DFT results

V3C2 in Cmcm, B_i / DFT-r2SCAN / change of the cell's net moment with one B atom added: 0.00 μB